Computed values

| compound | system | theory | remark | length of the activated jump [Å] | Δr_max of the glass atoms (initial to final state of the jump) [Å] | diffusion barrier of that individual hop from its less stable site, with coarser settings [eV] | hopping barrier for that one jump from its deeper minimum, using coarser settings [eV] |
|---|---|---|---|---|---|---|---|
| amorphous SiOₓ with x = 1.75 (modelled as Si40O70) | one HF molecule, at one cell's bottleneck, centred 2.72 Å from the nearest atom of the undisturbed glass, closest contact H to O 2.05 Å | r2SCAN+rVV10 | the glass is a bond-switching model | 0.7 | 0.2 | 0.02 | 0.15 |
| TiSi2O6 (amorphous) | one Ar atom, at one cell's bottleneck, in a ring of 2 Ti, 4 Si and 6 O atoms, centred 2.19 Å from the nearest atom of the undisturbed glass, closest contact Ar to O 2.67 Å | r2SCAN+rVV10 | a learned potential made the glass; bonds of the glass change | 6.9 | 0.1 | 1.35 | 1.37 |
| ZrSiO4 (amorphous) | one Ar atom, at one cell's bottleneck, in a ring of 1 Zr, 6 Si and 7 O atoms, centred 1.68 Å from the nearest atom of the undisturbed glass, closest contact Ar to O 2.60 Å | r2SCAN+rVV10 | a learned potential made the glass | 5.7 | 1.0 | 0.45 | 2.25 |
| Ga2O3 (amorphous) | one Ne atom, at one cell's bottleneck, in a ring of 5 Ga and 5 O atoms, centred 1.52 Å from the nearest atom of the undisturbed glass, closest contact Ne to O 2.22 Å | r2SCAN+rVV10 | a learned potential made the glass; bonds of the glass change | 4.4 | 0.6 | 0.62 | 1.52 |
| amorphous Nb2O5 | one triplet O2 molecule, at one cell's bottleneck, in a ring of 8 Nb and 8 O atoms, centred 1.94 Å from the nearest atom of the undisturbed glass, closest contact O to O 2.37 Å | r2SCAN+rVV10 | a learned potential made the glass; bonds of the glass change; the search can miss sites where the gas takes an electron or reacts; a lower path may be missing | 2.4 | 2.8 | 1.00 | 1.68 |
| HfAl2O5 (amorphous) | one triplet O2 molecule, at one cell's bottleneck, in a ring of 4 Al, 1 Hf and 5 O atoms, centred 1.74 Å from the nearest atom of the undisturbed glass, closest contact O to O 2.27 Å | r2SCAN+rVV10 | a learned potential made the glass; the search can miss sites where the gas takes an electron or reacts; for the intact gas, which may also react with the glass | 1.2 | 0.4 | 0.15 | 0.17 |
| amorphous MgAl2O4 | one Ar atom, at one cell's bottleneck, in a ring of 4 Al, 1 Mg and 5 O atoms, centred 1.57 Å from the nearest atom of the undisturbed glass, closest contact Ar to O 2.48 Å | r2SCAN+rVV10 | a learned potential made the glass; bonds of the glass change; a lower path may be missing | 2.9 | 1.4 | 0.18 | 2.29 |
| Sc2O3 (amorphous) | one Ar atom, at one cell's bottleneck, in a ring of 4 Sc and 4 O atoms, centred 1.71 Å from the nearest atom of the undisturbed glass, closest contact Ar to O 2.35 Å | r2SCAN+rVV10 | a learned potential made the glass; bonds of the glass change; a lower path may be missing | 3.5 | 0.9 | 1.98 | 2.38 |
| amorphous GeS2 | one H2O molecule, at one cell's bottleneck, centred 1.6 Å from the nearest atom of the undisturbed glass, closest contact H to S 2.27 Å | r2SCAN+rVV10 | a learned potential made the glass; a lower path may be missing | 5.9 | 0.2 | 0.39 | 0.47 |
| GeSe2 (amorphous) | one NH3 molecule, at the bottleneck in one periodic cell, closest contact 2.40 Å between H of the gas and Se of the glass, opening centred 2 Å from the nearest atom of the undisturbed structure | r2SCAN+rVV10 | a learned potential made the glass; a lower path may be missing; the top is approximate, as no saddle converged | 4.3 | 1.2 | 0.02 | 0.66 |
| amorphous SnO2 | one Ne atom, at one cell's bottleneck, in a ring of 4 Sn and 4 O atoms, centred 0.65 Å from the nearest atom of the undisturbed glass, closest contact Ne to O 2.18 Å | r2SCAN+rVV10 | a learned potential made the glass; bonds of the glass change | 2.4 | 1.0 | 0.08 | 0.61 |